Simulation summary

Task: estimate the r²SCAN+rVV10 result for a gain peak (mostly the rock of CH3 bonded to O) in the infrared difference spectrum (after less before, reacting groups only, field normal to the surface, 20 cm-1 line width) of the step O-H* + Hf(MeCp)2Me(OMe) → O-Hf(MeCp)Me(OMe)* + MeCpH on Q³ α-cristobalite SiO₂(101) surface (4.9 SiOH nm⁻²) (cell area 1.6 nm²) (remark: such values missed their lab check in r2SCAN+rVV10; the product may have lower forms).
Answer: harmonic frequency 1183 cm⁻¹